Calculated properties

When Ga7PBi6 [I-4m2] is calculated with HSE06, the calculated band gap is 0.00 eV.

When Ba4P2O [Cmce] (+1% (001) biaxial strain) is calculated with optB88-vdW, the calculated band gap is 1.21 eV.

We ran HSE06 on PdAgCo8 [C2/m] (remark: doubtful: the cell isn't fully relaxed) and found that its calculated band gap is 0.00 eV.

When wolframite-type ScTaO4 [P2/c] is calculated with HSE06, the calculated band gap is 5.83 eV.